Computed values

delafossite CuAlO2 [R-3m], +1.5% biaxial strain in the (10-10) plane, other dimensions held
functional: rigid-ion Morse (force field)
lowest optical phonon frequency at Γ (imaginary shown as negative): -43.87 cm-1